DFT results

Ni<sub>3</sub>Mn (#221) by RPBE -> magnetization M 1.12 μ_B/atom [experiment: saturation moment per atom 1.02 μB (atomically ordered)]
FeMn<sub>3</sub>La<sub>4</sub>Si<sub>4</sub> (#25) by PBE -> magnetization M 0.44 μ_B/atom
hcp Ni (P63/mmc) by PBE -> magnetization M 0.63 μ_B/atom [experiment: Ni (fcc, Fm-3m): saturation moment per atom 0.61 μB (298 K)]
VSn<sub>3</sub>S<sub>8</sub> (#25) by LDA -> magnetization M 0.00 μ_B/atom
CoCl2 (C2/m) by HSE06 (remark: not the ground state) -> magnetization M 0.00 μ_B/atom
CoMo (#187) by PBEsol -> magnetization M 0.20 μ_B/atom
rutile-type FeF<sub>2</sub>, +3.38% shear deformation between [110] and [001] by HSE06 -> magnetization M 0.00 μ_B/atom [experiment: FeF2 (amorphous): saturation moment per atom 1.3 μB (film, approximate; saturated at high field, below 21 K, magnetization)]
BiFeO3 (R3m) by PBE -> magnetization M 0.67 μ_B/atom [experiment: BiFeO3 (perovskite): saturation moment per atom 0.01 μB (in a saturating field, 5 K, weak ferromagnetism of canted antiferromagnet, epitaxial film, SQUID magnetometry)]
In<sub>16</sub>Pd<sub>4</sub>Pt<sub>3</sub>Gd<sub>2</sub> (#65) by PBE+U -> magnetization M 0.58 μ_B/atom
Ga<sub>6</sub>Co<sub>6</sub>Mg (#191) by r²SCAN -> magnetization M 0.63 μ_B/atom
ScCo2 (Fd-3m) by PBEsol (remark: doubtful) -> magnetization M 0.45 μ_B/atom
ZnCu<sub>3</sub>O<sub>4</sub> (#44) by PBE -> magnetization M 0.12 μ_B/atom